1. RuAl (CsCl-type) Σ7(321)[1̄11] STGB with Co substituted for Al, 3.0 solute atoms per nm²: PBEsol + Landauer transport (remark: the same calculation in r2SCAN missed its lab check on pure metals' clean boundaries; what a magnetic solute adds depends strongly on the functional; may not be converged) specific resistance for spin-up electrons 2.08 fΩ m², specific resistance for spin-down electrons 2.18 fΩ m²
2. NiAl (CsCl-type) Σ7(321)[1̄11] STGB with Mn substituted for Ni, 3.26 solute atoms per nm²: r2SCAN + Landauer transport (remark: this method missed its lab check on pure metals' clean boundaries; the functionals differ widely on the added resistance; what a magnetic solute adds depends strongly on the functional; may not be converged) specific resistance for spin-up electrons 1.30 fΩ m², specific resistance for spin-down electrons 1.95 fΩ m²
3. (314̄4) twin boundary in hexagonal close-packed titanium: LDA + Landauer transport (remark: the same calculation in r2SCAN missed its lab check; its magnetic state is unsure) specific resistance for spin-up electrons 4.50 fΩ m², specific resistance for spin-down electrons 4.50 fΩ m²
4. Co substituting for Al at the Σ3 (112)[1-10] symmetric tilt grain boundary in L12 Al3Sc, 1.22 solute atoms per nm²: PBEsol + Landauer transport (remark: the same calculation in r2SCAN missed its lab check on pure metals' clean boundaries; what a magnetic solute adds depends strongly on the functional; the functionals differ on the solute's moment; may not be converged; its magnetic state is unsure) specific resistance for spin-up electrons 4.32 fΩ m², specific resistance for spin-down electrons 4.32 fΩ m²
5. Co impurity at the fcc Rh Σ9 (221)[11̄0] symmetric tilt GB, substituting for Rh, 4.62 solute atoms per nm²: LDA + Landauer transport (remark: the same calculation in r2SCAN missed its lab check on pure metals' clean boundaries; the functionals differ widely on the added resistance; what a magnetic solute adds depends strongly on the functional; may not be converged) specific resistance for spin-up electrons 0.791 fΩ m², specific resistance for spin-down electrons 0.870 fΩ m²
6. Mn at the Σ17 (530)[001] symmetric tilt grain boundary in bcc Mo, substituting for Mo, 1.15 solute atoms per nm²: LDA + Landauer transport (remark: the same calculation in r2SCAN missed its lab check on pure metals' clean boundaries; what a magnetic solute adds depends strongly on the functional; the functionals differ on the solute's moment; may not be converged; its magnetic state is unsure) specific resistance for spin-up electrons 1.54 fΩ m², specific resistance for spin-down electrons 1.54 fΩ m²
7. Ru at the grain boundary of a Σ7 (321)[1̄11] symmetric tilt bicrystal of fcc Cu, substituting for Cu, 4.18 solute atoms per nm²: LDA + Landauer transport (remark: the same calculation in r2SCAN missed its lab check on pure metals' clean boundaries; what a magnetic solute adds depends strongly on the functional; the functionals differ on the solute's moment; may not be converged; its magnetic state is unsure) specific resistance for spin-up electrons 1.49 fΩ m², specific resistance for spin-down electrons 1.49 fΩ m²
8. Co-containing (213̄1) twin boundary (TB) in HCP Ru, substituting for Ru, 3.21 solute atoms per nm²: PBEsol + Landauer transport (remark: the same calculation in r2SCAN missed its lab check on pure metals' clean boundaries; what a magnetic solute adds depends strongly on the functional; the functionals differ on the solute's moment; may not be converged; its magnetic state is unsure) specific resistance for spin-up electrons 1.53 fΩ m², specific resistance for spin-down electrons 1.53 fΩ m²